Simulation summary

When an ordered monolayer of the phosphonic acid C8H19O3P (R-PO(OH)2 → RPO3H* + ½ H2, R = octyl) on Ni(111) (clean surface) (molecular coverage 3.21 nm⁻², 1 per periodic cell) is calculated with BEEF-vdW on rev-vdW-DF2 geometries (remark: not checked against measurements; uncertain by about 0.2 μB), the change in the ferromagnetic slab's spin moment on coating is 0.2 μB per molecule.